Simulation summary

Crystal; Case; Method; Minimum Ti–F bond length [Å]; Longest Ti–F bond [Å]; Minimum Ti–O bond length [Å]; Longest Ti–O bond [Å]; Bond length between surface Ti and adsorbate O [Å]
fluorinated anatase TiO₂(101) bearing F at 5.2 terminal and 5.2 bridging sites per nm²; "surface Ti atom (bonded to 2 F and 4 O, and to O of the adsorbate; 1.5 Å below the adsorbate-free surface's top heavy atom) beside intact adsorbed EtOH, surface concentration Γ = 0.86 nm⁻²"; r²SCAN+rVV10; 1.76; 1.96; 1.89; 2.23; 2.16